First-principles data

formula	symmetry	method	mean atomic volume [A^3/atom]
LiBaAlSb2	I-4m2	MACE-MPA-0 (machine-learned potential)	28.5